Calculated properties

When LaY2ScNi4 (Pmm2) is calculated with r²SCAN, the area-weighted mean surface energy from the Wulff construction is 1.02 J m⁻², the relative area of the most exposed facet family in the Wulff construction is 38 %, the flatness of the minimum-surface-energy crystal shape is 1.52, the particle elongation (Gibbs–Wulff construction) is 1.06, the Wadell sphericity of the Wulff polyhedron is 0.88 and the formation energy of a 5-nanometer particle is -0.167 eV/atom. When Sr2Mg2ON2 (R-3m) is calculated with HSE, the calculated direct gap Eg^dir is 3.31 eV. We ran the study of doping limits (r2SCAN+rVV10, against HSE06's band edges) on RbDySe2 (R-3m) and found that its Fermi-level limit for hole doping, measured upward from the top of the valence band is -0.45 eV, its n-type pinning energy below the CBM is -0.95 eV and its max(n-type doping limit below CBM, p-type doping limit above VBM) is -0.45 eV. We ran r²SCAN on Li8MgAl10O20 (P-1) and found that its mass per unit volume is 3.46 g/cc, its energy above the lowest-energy combination of other phases is 19 meV per atom and its cohesive energy of the solid is 5.75 eV/atom. We ran r²SCAN on Pd7Sc (1 1 4) (I4/mmm) and found that its E_vac − EF is 4.82 eV. We ran rev-vdW-DF2 on r-boron monosulfide (R-3m) and found that its sliding energy barrier is 1.88 meV/Å² and its energy barrier for interlayer sliding at the more resistant gap if two exist is 1.88 meV/Å². When GaAg3Pt3 (P-6m2) is calculated with r²SCAN, the G-modulus is 42 GPa and the E-modulus is 116 GPa. When SnCa2O2 (P4/nmm) is calculated with r2SCAN+rVV10, the mean atomic volume is 16.9 Å³/atom.